formula  case  functional  remark  result
the aqueous cleavage of the Si-N bond of SiF3-N(SiH3)2 (a cluster model of silicon nitride) by water (helped by H2PO4⁻)  3 further explicit waters, etchant at 1 mol/L, associative path  r2SCAN-D4/SMD//B3LYP-D4  this method missed its lab check; in ωB97M-V/SMD it lies below a neighboring minimum, so is no barrier from that side  Gibbs energy of the fifth transition state relative to the separated reactants (Si-N breaks and H transfer, 25 °C) 1.9 kJ/mol
the aqueous cleavage of the Si-N bond of Si(SiH3)(NH2)2-NHSiH3 (a cluster model of silicon-rich nitride) by HF  3 further explicit waters, etchant at 1 mol/L, associative path  r2SCAN-D4/SMD//B3LYP-D4  this method missed its lab check  free energy of the fifth transition state (hydrogen transfer) with respect to the isolated reactants at 25 °C -22.1 kJ/mol; ΔG for forming the fifth intermediate, an adduct, from the separate reactants at 25 °C -22.2 kJ/mol; Gibbs free energy of the product complex relative to the separated reactants at 25 °C -77.7 kJ/mol
the aqueous cleavage of the Si-N bond of Si(NH2)F2-NHSiH3 (a cluster model of silicon nitride) by F⁻  3 further explicit waters, etchant at 1 mol/L, associative path  r2SCAN-D4/SMD//B3LYP-D4  this method missed its lab check; in ωB97M-V/SMD it lies below a neighboring minimum, so is no barrier from that side  free energy of the fifth transition state (hydrogen transfer) with respect to the isolated reactants at 25 °C -10.1 kJ/mol
H3PO4-aided aqueous reaction of water with the SiCN model cluster Si(NH2)3-NHSi(CH3)3 that breaks the Si–N bond  1 M etchant, 3 more waters treated explicitly, associative channel  r2SCAN-D4/SMD//B3LYP-D4  this method missed its lab check; the vibrations don't confirm a saddle  free energy of the fifth transition state (hydrogen transfer) with respect to the isolated reactants at 25 °C -24.6 kJ/mol
Si–N bond cleavage by HF together with H3O⁺ in the silicon nitride cluster model Si(NHSiH3)F2-NHSiH3 in aqueous solution  with 3 extra water molecules treated explicitly, 1 mol L⁻¹ preassembled etchant, via an associative pathway  r2SCAN-D4/SMD//B3LYP-D4  this method missed its lab check  free energy of the fifth transition state (hydrogen transfer) with respect to the isolated reactants at 25 °C -65.6 kJ/mol; ΔG for forming the fifth intermediate, an adduct, from the separate reactants at 25 °C -68.4 kJ/mol; Gibbs free energy of TS6 (Si-N bond cleavage) relative to the separated reactants at 25 °C -20.8 kJ/mol; Gibbs free energy of the product complex relative to the separated reactants at 25 °C -75.3 kJ/mol
Ge–Ge oxidation in GeF3–GeH3 (Ge cluster model) by HO2⁻(aq)  with 3 extra water molecules treated explicitly, 1 mol L⁻¹ etchant, oxidation via a multistep mechanism  r2SCAN-D4/SMD//B3LYP-D4  this method missed its lab check; the vibrations don't confirm a saddle  Gibbs energy of the fifth transition state relative to the separated reactants (Ge-O forms and Ge-O breaks, 25 °C) 20.4 kJ/mol
aqueous cleavage of the Si-N bond of Si(NH2)3-N(SiH3)2 (a cluster model of silicon nitride) by water (helped by NH4⁺)  1 M etchant, 3 more waters treated explicitly, associative channel  r2SCAN-D4/SMD//B3LYP-D4  this method missed its lab check; in ωB97M-V/SMD it lies below a neighboring minimum, so is no barrier from that side  free energy of the fifth transition state (hydrogen transfer) with respect to the isolated reactants at 25 °C 5.9 kJ/mol
aqueous-phase attack of the NH2O⁻ ion that cleaves the Si–N bond of Si(NH2)2F-NHSiH3 (a cluster representing silicon nitride)  1 M etchant, 3 more waters treated explicitly, associative channel  ωB97M-V/SMD//B3LYP-D4  this method missed its lab check; in ωB97M-V/SMD it lies below a neighboring minimum, so is no barrier from that side; the vibrations don't confirm a saddle  G(TS5, Si–N cleavage) − G(separated reactants) at 25 °C 26.8 kJ/mol
the aqueous cleavage of the Si-N bond of Si(NHSiH3)2(OH)-NHSiH3 (a cluster model of silicon nitride) by water (helped by H3PO4)  3 further explicit waters, etchant at 1 mol/L, associative path  ωB97M-V/C-PCM//B3LYP-D4  this method missed its lab check; the vibrations don't confirm a saddle  G(TS5, Si–O cleavage) − G(separated reactants) at 25 °C 52.4 kJ/mol
the aqueous cleavage of the Si-O bond of Si(OSiH3)2(OH)-OH (a cluster model of SiO2) by HF with H3O⁺  3 further explicit waters, etchant at 1 mol/L, its parts already together, associative path  PBE0-D3(BJ)/SMD//B3LYP-D4  this method missed its lab check  G(TS5, Si–O cleavage) − G(separated reactants) at 25 °C 38.4 kJ/mol; Gibbs free energy of the product complex relative to the separated reactants at 25 °C -0.1 kJ/mol
HF2⁻-induced splitting of Ge(SiH3)F2-SiH3 (SiGe model cluster) at its Ge–Si bond under aqueous conditions  1 M etchant, 3 more waters treated explicitly, associative channel  ωB97M-V/SMD//B3LYP-D4  this method missed its lab check; in ωB97M-V/SMD it lies below a neighboring minimum, so is no barrier from that side  Gibbs free energy change from the isolated reactants to the fifth transition state, which involves 2 hydrogen transfers, at 25 °C 124.7 kJ/mol
wet-etch step in which aqueous F⁻ breaks the Si-O bond of the SiO2 cluster model Si(OH)F2-OSiH3  1 M etchant, 6 more waters treated explicitly, associative channel  LC-ωPBE-D3(BJ)/SMD//B3LYP-D4  this method missed its lab check  G(TS5, Si–O cleavage) − G(separated reactants) at 25 °C 26.6 kJ/mol; Gibbs free energy of the product complex relative to the separated reactants at 25 °C -8.1 kJ/mol
the aqueous cleavage of the Si-N bond of Si(NH2)3-NHSiH3 (a cluster model of silicon nitride) by acid hydrolysis with H3O⁺  3 further explicit waters, etchant at 1 mol/L, associative path  LC-ωPBE-D3(BJ)/SMD//B3LYP-D4  this method missed its lab check; in ωB97M-V/SMD it lies below a neighboring minimum, so is no barrier from that side  free energy of the fifth transition state (hydrogen transfer) with respect to the isolated reactants at 25 °C -65.8 kJ/mol
aqueous-phase rupture of the Si–O linkage by HF in SiF3-OAs(OH)2 (a cluster mimicking oxide doped with arsenic)  1 M etchant, 3 more waters treated explicitly, associative channel  ωB97M-V/SMD//B3LYP-D4  this method missed its lab check  G(TS5, Si–O cleavage) − G(separated reactants) at 25 °C 14.0 kJ/mol; Gibbs free energy of the product complex relative to the separated reactants at 25 °C -17.1 kJ/mol
aqueous cleavage of the Si-O bond of SiF3-OGe(OH)3 (a cluster model of SiGe's oxide) by water (helped by H3PO4)  1 M etchant, 3 more waters treated explicitly, associative channel  PBE0-D3(BJ)/SMD//B3LYP-D4  this method missed its lab check; in ωB97M-V/SMD it lies below a neighboring minimum, so is no barrier from that side  free energy of the fifth transition state (hydrogen transfer) with respect to the isolated reactants at 25 °C 24.3 kJ/mol; Gibbs free energy of TS6 (Si-O bond cleavage) relative to the separated reactants at 25 °C 25.5 kJ/mol
breaking of the Si–O bond in the SiO2 model compound SiF3-OSiH3 by the HO2⁻ ion (its O–O bond remaining unbroken) under aqueous conditions  1 M etchant, 3 more waters treated explicitly, associative channel  ωB97M-V/SMD//B3LYP-D4  this method missed its lab check; in ωB97M-V/SMD it lies below a neighboring minimum, so is no barrier from that side  G(TS5, Si–O cleavage) − G(separated reactants) at 25 °C -28.7 kJ/mol